Computed values

An O atom (bonded to C and Al, and to Ti of the surface) of intact adsorbed AlMe2(OiPr) on bare, unpassivated (100) TiN (coverage = 0.86/nm2) was studied in r2SCAN ΔSCF on r2SCAN+rVV10 geometries (remark: not checked against measurements), where its initial-state part of the O 1s shift (relative to O bonded to C and Al in gaseous AlMe2(OiPr), after adding the adsorbate-free surface's work function) equals 0.35 eV.

the reaction MoHCp(CO)2* → MoH(CO)2* + (Cp)* on Mo(110) was studied in r2SCAN+rVV10//rev-vdW-DF2 (remark: this method puts whole depositions too far uphill), where its reaction energy E_rxn, non-interacting separate adsorbates equals 0.16 eV.

An Al atom (bonded to 6 O at 1.88 to 2.15 Å; 4.5 Å into the amorphous Al2O3 from the interface) in a stack of layer of (100)-oriented o-HfO2 with an amorphous Al2O3 underlayer was studied in HSE06 hybrid DFT (remark: one small model of the interface), where its ground-state Al partial charge from intrinsic atomic orbitals equals 1.29 e.

Within ωB97M-V//r2SCAN+rVV10, the reaction La(Me2amd)* + F* + H(Me2amd)(g) → La(Me2amd)2* + HF(g) (Me2amd = N,N'-dimethylacetamidinate) at a top La atom (originally bonded to 9 F) on LaF3(0001) (1.33 nm² supercell) (remark: not checked against measurements; a state may be metastable) is found to have a ligand-uptake reaction energy of 0.76 eV.

Interstitial Pt in CoSi2 (space group Fm-3m) was studied in RPBE (remark: not checked against measurements), where its relative formation energy of Pt (most stable site = 0) under extreme Co-rich conditions, at which a native defect forms at no energy cost equals 1.23 eV, its relative formation energy of Pt (most stable site = 0) under extreme Si-rich conditions, at which a native defect forms at no energy cost equals 2.13 eV and its formation energy relative to the most stable Pt site, at the midpoint of the chemical potential range equals 1.68 eV.

The nitrogen-titanium pair (N_O–Ti_Ga) in beta-gallium sesquioxide (lowest-energy configuration for each charge state) was studied in r2SCAN meta-GGA (remark: the pair may not be bound; the supercell may bias an open shell's anisotropy; not checked against measurements), where its formation energy shift per percent of tensile biaxial (001) strain, q = +1, at E_F = E_V equals -86 meV/% and its slope of defect formation energy vs. tensile strain, uniaxial stress along [100], charge +1, Fermi level at the valence band edge equals -28 meV/%.

The reaction Si-N + H2O → Si-OH + H-N of one molecule with one Si-N bond in SiOCN glass (H atomic fraction 11%, model stoichiometry Si40O40N18C10H14) (one 1.68 Å Si-N bond singled out for a low TS, attacked Si center bearing 3 O and 1 N, outgoing N attached to 1 H and 2 Si with its other bonds 118° and 125° from the one that breaks) was studied in r2SCAN+rVV10 (remark: this method missed its lab check on reaction energies; the glass is a bond-switching model; the attacked bond doesn't fully break), where its free energy change of the reaction at 25 °C with every gaseous species at 1 bar equals -0.46 eV, its free energy change of the reaction at 400 °C with every gaseous species at 1 bar equals 0.18 eV and its free energy change of the reaction at 900 °C with every gaseous species at 1 bar equals 1.01 eV.

Within HSE06//r2SCAN+rVV10, Ge(100) slab with H surface coverage of 12.5 atoms per square nanometre, built from the bare p(2×2) surface with buckled dimers (1.28 nm² supercell) (remark: a rebuilt layer, which a real surface needn't reach; r2SCAN+rVV10 missed its lab check on level shifts) is found to have a surface-modification-induced change in vacuum level relative to the electrostatic potential at the slab center of -0.14 eV.

Phosphorus at an interstitial site (P_i) in β-moly disilicide (chemical potentials referenced to the elemental phases) was studied in HSE06 hybrid DFT (remark: an unsure finite-size correction; a lower state may be missing; not checked against measurements), where its formation energy (E_F = E_g/2) equals 6.81 eV, its ground-state defect charge for E_F − E_V = E_g/2 equals -1 e and its formation energy at the VBM for charge state -1 equals 7.08 eV.

Mg on Hf's site next to Si on Hf's site in monoclinic HfO2 (space group P21/c) (charge -2) was studied in r2SCAN meta-GGA (remark: such values missed their lab check), where its initial-state O 1s ΔBE referenced to the defect-free host (1 atom, distance to defect center 3.0 Å, algebraic minimum over 2 nonequivalent sites at that distance) equals -0.89 eV, its initial-state O 1s core-level binding energy shift relative to the pristine crystal for an atom 3.0 Å from the defect center (higher value of 2 inequivalent site types at that distance) equals 0.12 eV, its initial-state O 1s BE shift vs. pristine bulk (one atom, 3.3 Å from defect center) equals -0.92 eV, its initial-state O 1s BE shift vs. pristine bulk (one atom, 3.6 Å from defect center) equals -0.66 eV, its initial-state O 1s BE shift vs. pristine bulk (one atom, 3.7 Å from defect center) equals -1.08 eV and its initial-state O 1s BE shift vs. pristine bulk (one atom, 4.3 Å from defect center) equals -1.03 eV.

a single ruthenium adatom on Cu(100) whose surface layer is a quarter Cr was studied in RPBE (remark: not checked against measurements; functionals disagree on its spin; the added element's arrangement is assumed), where its hopping barrier along the easiest diffusion direction equals 0.998 eV and its adatom–surface atom exchange barrier, E_ex equals 0.773 eV.

The etch step (*O)3SiF + HF(g) + HF(g) → (*O)2SiF2 + *OH + HF(g) (HF breaking the Si-O back bond, with a second HF as the proton's relay) on α-cristobalite SiO2(101) with a surface fluorine density of 4.9 nm⁻² (cell area 1.63 nm²) was studied in rev-vdW-DF2//r2SCAN+rVV10 (remark: not checked against measurements; a better way to the gas may need less), where its desorption energy of the gas-phase product equals 0.31 eV.

a Si dangling-bond center with three Si-O back bonds near the interface of nitrided SiO2 on (001)-oriented Si (5.8 Å into the amorphous SiO2 from interface 1, total charge 0, reaction: Si• + H2 → Si-H + H) was studied in r2SCAN meta-GGA (remark: one path at one site in one model; the same calculation in HSE06 missed its lab check), where its barrier for the forward reaction equals 0.38 eV, its reverse barrier equals 0.20 eV and its ΔE = E_final − E_initial equals 0.18 eV.

Within ωB97M(2)//PBE0-D3(BJ), the gas-phase reaction Al(CH3CH(CH2)CH3)2(iPr-amd) → Al(CH3CH(CH2)CH3)(iPr-amd)(CH3) + CH3CHCH2 (iPr-amd: N,N'-diisopropylacetamidinate) (remark: not checked against measurements) is found to have an enthalpy change for the reaction at 298 K of 82.7 kJ mol⁻¹.

Within RPBE//rev-vdW-DF2, loss of one Cl atom from adsorbed Si2Cl6 to the surface, forming SiCl2SiCl3* and Cl*, on Si-terminated Mo3Si(110) (remark: DFT didn't follow the whole path) is found to have a saddle-point energy with respect to the gaseous reactant of 1.06 eV.

The reaction HfCl4 → HfCl3* + Cl* at a full inhibitor layer of ethanol (bound by EtOH → C2H5O* + ½ H2; 6.7 per nm²) on W (110), bare (surface cell area 1.48 nm²) was studied in r2SCAN+rVV10 (remark: includes a rearrangement of the surface; the inhibitors move aside, over an unknown barrier), where its partial charge of the reacting W atom at the transition state from Bader analysis equals 0.33 e, its partial charge of the reacting Hf atom at the transition state from Bader analysis equals 2.45 e and its partial charge of the reacting Cl atom at the transition state from Bader analysis equals -0.69 e.

An O atom (bonded to 3 Al at 1.77 to 2.04 Å and 1 Zr at 2.76 Å; 2.4 Å from the defect's centre; 1.6 Å into the amorphous Al2O3 from the interface) at an O vacancy (charge +2; 0.3 Å into the amorphous Al2O3 from the interface) in a stack of amorphous ZrO2 on amorphous Al2O3 was studied in HSE06 ΔSCF (remark: atoms' shifts narrowly missed their lab check; one small model of the interface; includes a wider rearrangement of the stack; atoms move off their sites; the defect has rebonded away from its first site; includes this model's interface dipole; not converged with the cell's size), where its O 1s core-level shift with respect to the mean binding energy in the interior of a-ZrO2 without the defect equals 1.32 eV.

Within binary-encounter-Bethe (BEB) theory on Hartree-Fock orbitals with an ωB97M-V threshold, gaseous SrCl2 (name: strontium dichloride) (remark: not checked against measurements) is found to have a total electron impact ionisation cross-section at 12 eV of 0.855 Å², a total electron impact ionisation cross-section at 15 eV of 3.14 Å², a total electron impact ionisation cross-section at 20 eV of 6.07 Å², a total electron impact ionisation cross-section at 30 eV of 9.17 Å², a total electron impact ionisation cross-section at 50 eV of 11.1 Å² and a total electron impact ionisation cross-section at 70 eV of 11.0 Å².

Within transition-state theory on rev-vdW-DF2//r2SCAN+rVV10, the reaction MoO2Br2 → MoO2Br* + Br* on bare Pt(111) (1.07 nm² cell, gas at 10 Pa) (remark: this method missed its lab check on sticking probabilities; its electronic state is in doubt; the adsorbed molecule has a nearly broken bond; the product can fall back, so it assumes a further step that takes 1 s) is found to have a base-10 logarithm of the per-site net rate in s⁻¹ at 150 °C, assuming no competing reactions of 3.2, a base-10 logarithm of the per-site net rate in s⁻¹ at 250 °C, assuming no competing reactions of 3.1, a base-10 logarithm of the per-site net rate in s⁻¹ at 350 °C, assuming no competing reactions of 1.2 and a base-10 logarithm of the per-site net rate in s⁻¹ at 450 °C, assuming no competing reactions of -0.8.

Within ωB97X-D3(BJ), the protonolysis reaction TiF4 + (CH3)2NNH2 → Ti(CH3N(CH3)NH)F3 + HF in the gas phase is found to have a newly formed Ti–N bond distance in product 1 of 1.85 Å, a Mayer bond order of the first product's new titanium–nitrogen bond of 1.27, a q_Ti (Hirshfeld, product 1) of 0.65 e, a length of the newly formed H–F bond in the second product of 0.93 Å and a Mayer's bond order for the new hydrogen-fluorine bond in the second-listed product of 0.97.

Rhenium substituting for germanium (Re_Ge) in zinc-blende GeSi (space group F-43m, no. 216) (ordered cell, defect charge -1, defect density 1e20 cm⁻³, scattering by free carriers not included) was studied in PBEsol (partly with r2SCAN force constants) + T-matrix and Boltzmann transport (remark: the same calculation in r2SCAN missed its lab check on dopants that give free carriers; the real, disordered material conducts heat much less well), where its avg. phonon-defect scattering rate (ΔIFC only, f = 0.5 THz) equals 0.012 ns⁻¹, its avg. phonon-defect scattering rate (ΔIFC only, f = 1 THz) equals 0.19 ns⁻¹, its avg. phonon-defect scattering rate (ΔIFC only, f = 1.5 THz) equals 1.1 ns⁻¹, its avg. phonon-defect scattering rate (ΔIFC only, f = 2 THz) equals 9.2 ns⁻¹, its avg. phonon-defect scattering rate (ΔIFC only, f = 3 THz) equals 46 ns⁻¹ and its avg. phonon-defect scattering rate (ΔIFC only, f = 4 THz) equals 30 ns⁻¹.

monoclinic (P21/c) HfO2 with Ce on 12.5% of the cation sites, with the dopants filling adjacent cation planes in turn, normal to the polar phase's c axis (stress-free, Hf28Ce4O64 cell) was studied in DFT-LDA (remark: not checked against measurements), where its mean electronic dielectric constant equals 5.31.

Within ωB97M-V//ωB97X-D3(BJ), the dissociation of AuCl(PH3)⁻ into Au(PH3) and Cl⁻ in the gas phase (remark: not checked against measurements; the ion may have a lower form) is found to have a 0 K dissociation energy of 1.14 eV.

An O atom (bonded to 2 In and 2 Ga; 3.75 Å from the defect) at an O vacancy (charge +2; the missing O was bonded to 1 In, 1 Ga and 1 Zn; nearest metals Zn at 2.1 Å, Ga at 2.7 Å, In at 2.9 Å, Zn at 3.4 Å and Ga at 3.5 Å) in amorphous In-Ga-Zn oxide (In:Ga:Zn = 1:2:1) was studied in r2SCAN meta-GGA (remark: not checked against measurements; a learned potential made the glass; includes a lasting rearrangement of the glass; without the cell's charged background, about 0.2 eV higher per unit of positive charge; with the core hole its sign may differ), where its initial-state oxygen 1s core-electron binding energy minus its mean value in the film without defects equals -0.11 eV and its O 1s binding energy shift in the initial-state approximation, relative to the same atom without the defect equals -0.11 eV.

Within r2SCAN-D4//ωB97X-D3(BJ), the gas-phase dissociative ionization e⁻ + Ge(OH)(dmamp) → Ge(OH)⁺ + dmamp + 2 e⁻ (dmamp: 1-dimethylamino-2-methyl-2-propoxo) (remark: not checked against measurements) is found to have an E_th (thermochemical, 0 K) of 11.15 eV.

C2H6 adsorbed on bare NiAl(110) (coverage 1.08 per nm², intact) was studied in r2SCAN+rVV10 (remark: this method missed its lab check), where its E_ad (negative values indicate attraction to the surface) equals -0.21 eV.

Within B2GP-PLYP-D3(BJ)//ωB97X-D3(BJ), the gas-phase dissociative electron attachment e⁻ + TaF4(OtBu) → TaF3(OtBu)⁻ + F (remark: not checked against measurements) is found to have an E_th (thermochemical, 0 K) of 4.71 eV.

the gas-phase oxidative addition of CH4 to Mo(CO)5 to form MoH(CH3)(CO)5 was studied in ωB97X-D3(BJ), where its q(Mo) (Hirshfeld, reactant 1) equals 0.27 e, its length of the carbon–hydrogen bond that reacts in the second reactant equals 1.10 Å, its Mayer bond order of the reacting C-H bond in the second reactant equals 1.00 and its net atomic charge of C in the second reactant from Hirshfeld analysis equals -0.17 e.

Within ωB97M-V//r2SCAN+rVV10, the ligand transfer F* + HCl → Cl* + HF, which hands Cl to a top Al atom (originally bonded to 5 F) on amorphous AlF3 (1.39 nm² cell) (remark: not checked against measurements; one site of one small amorphous model) is found to have an adsorption energy of the reactant in the initial state, negative when bound of -0.76 eV, an energy change of reaction, separated reactants to products after desorption of 0.30 eV, an energy change from the separated reactants to the products as adsorbed, desorption not included of 0.11 eV and an E_des of the gaseous product of 0.18 eV.

the TS for O penetration into the Ni/Si-terminated NiSi(111) surface (axes b < a < c, 1.3 O atoms/nm², between its most stable site up to 2.15 Å deep and that 2.15 to 4.3 Å deep) was studied in rev-vdW-DF2 (remark: rough, as the saddle is mainly a motion of other atoms; the saddle leads to a state with a displaced host atom), where its wavenumber ν̃ of the lower of two localised O modes across the path in a static lattice equals 393 cm-1 and its larger of the two oxygen normal-mode frequencies transverse to the reaction path with the host immobilized equals 480 cm-1.

AlMe2(OiPr) adsorbed on β-Si3N4(0001) with 6.0 NH2 and 6.0 NH per nm² (molecular adsorption, coverage 0.67 nm⁻²) was studied in r2SCAN+rVV10 (remark: not checked against measurements; counts from the monomer, though the vapour can be largely dimers), where its E_ad (negative values indicate attraction to the surface) equals -1.84 eV.

Within vdW-DF2, ZnEt2 adsorbed on bare Rh(111) (coverage 1.01 per nm², reacted: split into ZnC2H5 (on Rh) and C2H5 (on Rh), 1 Zn-C bond opened) is found to have a length of the shortest adsorbate-to-surface C-Rh bond of 2.15 Å.